Calculated properties

formula  case  method  remark  initial-state O 1s binding-energy shift (relative to its element's mean in the defect-free film) [eV]  initial-state O 1s binding-energy shift (relative to the same atom without the defect) [eV]
amorphous mixed oxide of indium, gallium and zinc in the atomic proportions 2:3:1  O atom (bonded to 3 In and 1 Zn; 3.58 Å from the defect) at an O vacancy holding one H (charge -1; as H on metal; the missing O was bonded to 1 In, 1 Ga and 1 Zn; nearest metals In at 1.8 Å, Zn at 2.1 Å, Ga at 2.3 Å, In at 3.2 Å and In at 3.3 Å)  r2SCAN  not checked against measurements; a learned potential made the glass; it may ionize in a larger cell; metals trap two of the electrons, and in HSE06 such forms are almost never as stable as charge +1; includes a lasting rearrangement of the glass; without the cell's charged background, about 0.2 eV higher per unit of positive charge; with the core hole its sign may differ  0.08  -0.41